DFT results

When a bismuth-vacancy complex (Bi_Ge–V_Ge) in diamond-cubic germanium in Fd-3m (at the measured lattice, charge -2, spin 1/2, about Cs symmetry, nucleus: Ge with 4 Ge at 2.45 to 2.46 Å, 4.26 Å from the atom with the most spin, mean of 2 alike) is calculated with HSE06 (remark: probably depends on the cell's size; sensitive to the k-mesh; the isotropic part lacks core polarization), the a_iso(⁷³Ge) is -3.92 MHz and the ⁷³Ge dipolar hyperfine constant T (A∥ = a_iso + 2T) is -1.11 MHz. We ran DD-PBE0 on HSE06 geometries on As on Ge's site next to a vacancy of O in rutile GeO2 in P42/mnm (charge 0, spin 1/2, about Cs symmetry, nucleus: Ge with 5 O at 1.87 to 1.96 Å, with the most spin) (remark: this charge is never the stable one; the isotropic part lacks core polarization) and found that its a_iso(⁷³Ge) is -716 MHz and its ⁷³Ge dipolar hyperfine constant T (A∥ = a_iso + 2T) is -12.9 MHz.